First-principles data

According to LAK, rutile tin(IV) oxide (strained +0.75% in shear between [110] and [001]) has an energy relative to the unstrained cell of 0.213 meV/atom and a shear stress of 0.761 GPa.